First-principles data

TiN(111):O (full layer at next-N sites) with H on 1 in 3 O, band of the O-H stretch of OH bonded to three Ti (3 modes per cell) at the reacting site before the step O-H* + MoO2Cl2 → O-MoO2Cl* + HCl, supercell cross-section 0.9 nm² / rev-vdW-DF2 (remark: not checked against measurements; an idealized termination) / out-of-plane IR intensity per cell 110 km/mol
substitutional W at the Σ5(310)[001] symmetric tilt grain boundary in fcc Cu, one W per 0.20 nm² of grain boundary, 0 K tensile test along the boundary normal without Poisson contraction, 40-site bicrystal, smallest width 3.6 Å, boundary separation 12 Å, strain referenced to the pristine bicrystal length, tensile positive / DFT (PBEsol) (remark: not fully relaxed) / normal stress σn (ε = 23.25%) 14.9 GPa / normal stress σn (ε = 24%) 15.8 GPa